Crystal & Space group & Method & Remark & NbAsP–TaAsP mixing energy (Cm endmembers as reference) [meV per atom] \\
\hline
As$_2$NbP$_2$Ta & #8 & LAK & doubtful: it includes the strain energy of another functional's geometry & -1.692 \\